{"compound": "KLi3Pa4O12", "space_group": "Im-3", "method": "r2SCAN with spin–orbit coupling", "magnitude of the valence-band spin splitting [meV]": 0.00, "α (VB spin splitting) [eV Å]": 0.00, "conduction band spin-splitting energy [meV]": 0.00, "k-linear conduction-band spin-splitting coefficient [eV Å]": 0.00}
{"compound": "C7H4BrNO3", "space_group": "P21/c", "method": "r2SCAN with spin–orbit coupling", "magnitude of the valence-band spin splitting [meV]": 0.00, "α (VB spin splitting) [eV Å]": 0.00, "conduction band spin-splitting energy [meV]": 0.00, "k-linear conduction-band spin-splitting coefficient [eV Å]": 0.00}
{"compound": "NaLuTe2", "space_group": "P-3m1", "method": "r2SCAN with spin–orbit coupling", "magnitude of the valence-band spin splitting [meV]": 0.00, "α (VB spin splitting) [eV Å]": 0.00, "conduction band spin-splitting energy [meV]": 0.00, "k-linear conduction-band spin-splitting coefficient [eV Å]": 0.00}
{"compound": "SrYCuTe3", "space_group": "Pnma", "method": "r2SCAN with spin–orbit coupling", "magnitude of the valence-band spin splitting [meV]": 0.00, "α (VB spin splitting) [eV Å]": 0.00, "conduction band spin-splitting energy [meV]": 0.00, "k-linear conduction-band spin-splitting coefficient [eV Å]": 0.00}
{"compound": "C9H18S2Te", "space_group": "P21", "method": "r2SCAN with spin–orbit coupling", "magnitude of the valence-band spin splitting [meV]": 15, "conduction band spin-splitting energy [meV]": 48, "k-linear conduction-band spin-splitting coefficient [eV Å]": 0.14}
{"compound": "C4H12N2O6V2", "space_group": "P2_1/c", "method": "r2SCAN with spin–orbit coupling", "magnitude of the valence-band spin splitting [meV]": 0.00, "α (VB spin splitting) [eV Å]": 0.00, "conduction band spin-splitting energy [meV]": 0.00, "k-linear conduction-band spin-splitting coefficient [eV Å]": 0.00}
{"compound": "RbCaPbF7", "space_group": "Cmcm", "method": "r2SCAN with spin–orbit coupling", "magnitude of the valence-band spin splitting [meV]": 0.00, "α (VB spin splitting) [eV Å]": 0.00, "conduction band spin-splitting energy [meV]": 0.00, "k-linear conduction-band spin-splitting coefficient [eV Å]": 0.00}
{"compound": "C14H15IO4S", "space_group": "P-1", "method": "r2SCAN with spin–orbit coupling", "magnitude of the valence-band spin splitting [meV]": 0.00, "α (VB spin splitting) [eV Å]": 0.00, "conduction band spin-splitting energy [meV]": 0.00, "k-linear conduction-band spin-splitting coefficient [eV Å]": 0.00}